First-principles data

F on O's site next to Y on Hf's site in monoclinic HfO2 (space group P21/c) (charge +1, spin 1/2, on the O site with 3 Hf at a mean 2.08 Å, about C1 symmetry, nucleus: O with 3 Hf at 2.06 to 2.17 Å, 2.51 Å from the atom with the most spin) was studied in PBEsol on HSE06 geometries, where its isotropic ¹⁷O hyperfine coupling a equals -17.5 MHz, its axial ¹⁷O hyperfine coupling b (A∥ = a + 2b) equals -29.1 MHz, its quadrupole coupling eQVzz/h of ¹⁷O equals -2.82 MHz and its net spin on the atom (in its Voronoi cell) equals 0.190 electrons.
A nearest-neighbor Cuᵢ–Sn_Si pair in quartz (silicon dioxide) (space group P3₂21) (charge 0, spin 1/2, about C1 symmetry, nucleus: O with 2 Si at 1.61 to 1.62 Å, 3.2 Å from the atom with the most spin) was studied in HSE06 (remark: this charge is never the stable one), where its isotropic ¹⁷O hyperfine coupling a equals -33.6 MHz, its axial ¹⁷O hyperfine coupling b (A∥ = a + 2b) equals -3.59 MHz, its quadrupole coupling eQVzz/h of ¹⁷O equals -5.61 MHz, its field-gradient asymmetry η equals 0.21, its net spin on the atom (in its Voronoi cell) equals 0.056 electrons and its net s spin on the atom (in its PAW sphere) equals 0.004 electrons.
Within HSE06, a nearest-neighbor V_O–Ta_Zr pair in monoclinic zirconium dioxide (charge 0, spin 1/2, on the O site with 4 Zr at a mean 2.21 Å, about C1 symmetry, nucleus: O with 4 Zr at 2.11 to 2.34 Å, 3.89 Å from the atom with the most spin) is found to have an isotropic ¹⁷O hyperfine coupling a of -2.56 MHz, an axial ¹⁷O hyperfine coupling b (A∥ = a + 2b) of -1.91 MHz, a quadrupole coupling eQVzz/h of ¹⁷O of -1.26 MHz, a field-gradient asymmetry η of 0.23, a net spin on the atom (in its Voronoi cell) of 0.019 electrons and a net p spin on the atom (in its PAW sphere) of 0.007 electrons.
Rh_Ga in monoclinic gallium(III) oxide (charge +2, spin 1, on the Ga site with 6 O at a mean 2.00 Å, about Cs symmetry, nucleus: O with 1 Rh at 1.91 Å and 2 Ga at 1.91 Å, 1.91 Å from the atom with the most spin) was studied in PBEsol on HSE06 geometries, where its isotropic ¹⁷O hyperfine coupling a equals -6.86 MHz, its axial ¹⁷O hyperfine coupling b (A∥ = a + 2b) equals -13.3 MHz and its net spin on the atom (in its Voronoi cell) equals 0.209 electrons.
Hg_Ge in tetragonal germania (charge 0, spin 1, about D2h symmetry, nucleus: O with 2 Ge at 1.84 to 1.87 Å and 1 Hg at 2.08 Å, 2.08 Å from the atom with the most spin, mean of 4 alike) was studied in r²SCAN on HSE06 geometries (remark: in a test radical the isotropic part was over 25% off the all-electron value), where its isotropic ¹⁷O hyperfine coupling a equals -35.5 MHz and its axial ¹⁷O hyperfine coupling b (A∥ = a + 2b) equals -19.4 MHz.
Within PBEsol on HSE06 geometries, Co_Ti in anatase titania (space group I4₁/amd) (charge +2, spin 3/2, about C1 symmetry, nucleus: O with 1 Co at 1.76 Å and 2 Ti at 2.02 to 2.08 Å, 1.76 Å from the atom with the most spin) (remark: a lower, rearranged state exists; another electronic state than HSE06's) is found to have an isotropic ¹⁷O hyperfine coupling a of -3.78 MHz, an axial ¹⁷O hyperfine coupling b (A∥ = a + 2b) of -12.3 MHz, a quadrupole coupling eQVzz/h of ¹⁷O of -4.02 MHz and a net spin on the atom (in its Voronoi cell) of 0.215 electrons.
Within HSE06, a nearest-neighbor Sn_Zn–Cu_Zn pair in zinc(II) oxide (charge +2, spin 1/2, about C1 symmetry, nucleus: O with 1 Cu at 1.91 Å and 3 Zn at 1.97 to 2.00 Å, 1.91 Å from the atom with the most spin) is found to have an isotropic ¹⁷O hyperfine coupling a of -37.4 MHz, an axial ¹⁷O hyperfine coupling b (A∥ = a + 2b) of -15.8 MHz, a quadrupole coupling eQVzz/h of ¹⁷O of -1.98 MHz, a field-gradient asymmetry η of 0.14, a net spin on the atom (in its Voronoi cell) of 0.088 electrons and a net s spin on the atom (in its PAW sphere) of 0.005 electrons.
Within HSE06, W_Sn in cassiterite (stannic oxide) (charge +1, spin 1/2, about D2h symmetry, nucleus: O with 3 Sn at 2.06 to 2.08 Å, 3.8 Å from the atom with the most spin, mean of 4 alike) (remark: sensitive to the k-mesh) is found to have an isotropic ¹⁷O hyperfine coupling a of -7.47 MHz, an axial ¹⁷O hyperfine coupling b (A∥ = a + 2b) of -1.21 MHz, a quadrupole coupling eQVzz/h of ¹⁷O of 6.72 MHz, a field-gradient asymmetry η of 0.12, a net spin on the atom (in its Voronoi cell) of 0.007 electrons and a net s spin on the atom (in its PAW sphere) of 0.001 electrons.
Within DD-PBE0 on HSE06 geometries, a nearest-neighbor Ta_Hf–La_Hf pair in ordered Hf₀.₅Zr₀.₅O₂ (space group Pc) (polar orthorhombic phase, Hf and Zr in alternate (001) planes, charge -1, spin 1/2, about C1 symmetry, nucleus: O with 1 Ta at 2.14 Å, 2 Zr at 2.15 to 2.26 Å and 1 Hf at 2.26 Å, 2.14 Å from the atom with the most spin) is found to have an isotropic ¹⁷O hyperfine coupling a of 1.73 MHz, an axial ¹⁷O hyperfine coupling b (A∥ = a + 2b) of -3.88 MHz, a quadrupole coupling eQVzz/h of ¹⁷O of 0.91 MHz and a net spin on the atom (in its Voronoi cell) of 0.044 electrons.
C on O's site next to F on O's site in bixbyite In2O3 (space group Ia-3) (charge 0, spin 1/2, about C1 symmetry, nucleus: O with 4 In at 2.14 to 2.33 Å, 2.79 Å from the atom with the most spin) was studied in PBEsol on HSE06 geometries (remark: this charge is never the stable one), where its isotropic ¹⁷O hyperfine coupling a equals -35.4 MHz, its axial ¹⁷O hyperfine coupling b (A∥ = a + 2b) equals -18.5 MHz, its quadrupole coupling eQVzz/h of ¹⁷O equals 2.52 MHz and its net spin on the atom (in its Voronoi cell) equals 0.116 electrons.
Within HSE06, Mn_Al in alpha-aluminum oxide (charge 0, spin 2, about C1 symmetry, nucleus: O with 3 Al at 1.87 to 2.00 Å and 1 Mn at 1.88 Å, 1.88 Å from the atom with the most spin) is found to have an isotropic ¹⁷O hyperfine coupling a of 1.72 MHz, an axial ¹⁷O hyperfine coupling b (A∥ = a + 2b) of 2.27 MHz, a net spin on the atom (in its Voronoi cell) of 0.011 electrons, a net s spin on the atom (in its PAW sphere) of -0.001 electrons and a net p spin on the atom (in its PAW sphere) of -0.009 electrons.
Within PBEsol on HSE06 geometries, a nearest-neighbor Ti_Mg–Sc_Mg pair in magnesia (charge 0, spin 3/2, about C2v symmetry, nucleus: O with 5 Mg at 2.03 to 2.11 Å and 1 Ti at 2.21 Å, 2.21 Å from the atom with the most spin, mean of 2 alike) is found to have an isotropic ¹⁷O hyperfine coupling a of 0.50 MHz, an axial ¹⁷O hyperfine coupling b (A∥ = a + 2b) of 1.17 MHz, a quadrupole coupling eQVzz/h of ¹⁷O of -0.40 MHz and a net spin on the atom (in its Voronoi cell) of 0.060 electrons.